HSE06 band edges on the r²SCAN+rVV10 line-up predicts that a shorted Hf$_{0.5}$Zr$_{0.5}$O$_{2}$-based FeCAP (Pca21 phase, (111) orientation) with Pt(111) electrodes (single-domain ordered-alloy film of 8 cation layers, abrupt interfaces, fcc-Pt coherently strained to the film, cubic fluorite as the polarization reference) (remark: this method missed its lab check; an electrode reconstructed) has an electron barrier (interface that the polarization points away from) of 2.85 eV, an electron barrier (interface that the polarization points toward) of 2.82 eV, a hole barrier (interface that the polarization points away from) of 2.90 eV and a hole barrier (interface that the polarization points toward) of 2.92 eV.
PBEsol with a finer k-mesh on r²SCAN+rVV10 geometries gives a shorted metal-ferroelectric-metal structure of Pca2_1 ZrO$_{2}$(001) with Mo(110) as top and bottom electrodes (8 cation planes thick, bcc Mo strained to fit the film, abrupt single-domain model, polarization counted from cubic fluorite, with 1/2 O added and 1/2 H added for each outermost cation at its top interface, polarized away from the top interface) (remark: the same calculation in HSE06 missed its lab check) an electron barrier (interface that the polarization points away from) of 1.03 eV, an electron barrier (interface that the polarization points toward) of 1.18 eV, a hole barrier (interface that the polarization points away from) of 2.80 eV and a hole barrier (interface that the polarization points toward) of 2.66 eV.
LDA on r²SCAN+rVV10 geometries predicts that the RuO$_{2}$/o-Hf$_{0.5}$Zr$_{0.5}$O$_{2}$/RuO$_{2}$ stack in short circuit ((001)-oriented Pca2_1 film, O-terminated (100) electrodes) (8 cation planes thick, ordered alloy, rutile RuO2 strained to fit the film, abrupt single-domain model, polarization counted from cubic fluorite, with 1 O removed for each outermost cation at its top interface, polarized away from the top interface) (remark: the same calculation in HSE06 missed its lab check; an electrode reconstructed; sensitive to spin) has an electron barrier (interface that the polarization points away from) of 1.86 eV, an electron barrier (interface that the polarization points toward) of 1.44 eV, a hole barrier (interface that the polarization points away from) of 2.12 eV and a hole barrier (interface that the polarization points toward) of 2.54 eV.
r²SCAN+rVV10 predicts that the TaC/o-ZrO$_{2}$/TaC stack in short circuit ((001)-oriented Pca2_1 film, C-terminated (111) electrodes) (8 cation monolayers, rocksalt TaC epitaxially strained to the ferroelectric, atomically sharp interfaces, monodomain, P referenced to the Fm-3m fluorite phase) (remark: the same calculation in HSE06 missed its lab check; an electrode reconstructed) has an electron barrier (interface that the polarization points toward) of 2.27 eV and a hole barrier (interface that the polarization points toward) of 2.19 eV.
PBEsol with a finer k-mesh on r²SCAN+rVV10 geometries predicts that a shorted capacitor of wurtzite Al0.67Sc0.33N (0001) on Pt(111) and under Hf-ended HfN(111) (8 cation planes thick, ordered alloy with zigzag chains of the rarer cation, fcc Pt and rock-salt HfN strained to fit the film, abrupt single-domain model, polarized toward the top interface) (remark: the same calculation in HSE06 missed its lab check; a band edge may be pinned at the Fermi level) has an electron barrier (interface that the polarization points away from) of 1.35 eV, an electron barrier (interface that the polarization points toward) of 0.20 eV, a hole barrier (interface that the polarization points away from) of 1.14 eV and a hole barrier (interface that the polarization points toward) of 2.29 eV.
LDA on r²SCAN+rVV10 geometries gives the TiN/o-ZrO$_{2}$/TiN stack in short circuit ((001)-oriented Pca2_1 film, Ti-terminated (111) electrodes) (8 cation planes thick, rock-salt TiN strained to fit the film, abrupt single-domain model, polarization counted from cubic fluorite, with 1 O added for each outermost cation at its top interface, polarized toward the top interface) (remark: the same calculation in HSE06 missed its lab check) an electron barrier (interface that the polarization points away from) of 0.78 eV, an electron barrier (interface that the polarization points toward) of 1.00 eV, a hole barrier (interface that the polarization points away from) of 3.07 eV and a hole barrier (interface that the polarization points toward) of 2.85 eV.
r²SCAN+rVV10 predicts that an IrO$_{2}$(110)/PbTiO$_{3}$(001)/IrO$_{2}$(110) capacitor (P4mm film, O-terminated electrodes) under short-circuit conditions (11 cation planes thick, ending in PbO, rutile IrO2 strained to fit the film, single domain) (remark: the same calculation in HSE06 missed its lab check; an electrode reconstructed; an interface reacted) has an electron barrier (interface that the polarization points away from) of 1.35 eV, an electron barrier (interface that the polarization points toward) of 0.96 eV, a hole barrier (interface that the polarization points away from) of 0.68 eV and a hole barrier (interface that the polarization points toward) of 1.06 eV.